Calculated properties

When orthorhombic Ti3RhPd2 intermetallic (space group No. 47) is calculated with r2SCAN, the DOS at the Fermi level is 0.96 per eV per atom.